Calculated properties

According to HISS, Hf₂Ge (#140) has a D(E) averaged from about 0.4 eV below to about 0.4 eV above EF of 0.292 states/eV per atom.

According to OFR2, Y5Ge3 (P63/mcm) has a D(E) averaged from about 0.4 eV below to about 0.4 eV above EF of 0.575 states/eV per atom.

According to DFT (PBEsol), a Ge-for-Al substitution (Ge_Al) in cubic antiperovskite La₃AlN (substitution level 1/8) has a D(E) averaged from about 0.4 eV below to about 0.4 eV above EF of 0.578 states/eV per atom.

At the DFT (r2SCAN) level, Nb substituting for Zr in AlB2-type ZrB2 (P6/mmm) (1 in 8) shows a D(E) averaged from about 0.4 eV below to about 0.4 eV above EF of 0.144 states/eV per atom.